{"compound": "(110)-oriented indium(III) antimonide-I surface", "system": "11.5 Å slab", "method": "r2SCAN", "mean distance to the nearest neighbour [Å]": 2.827, "distance between the film's outermost nuclei [Å]": 9.827, "shortest distance between two atoms [Å]": 2.808}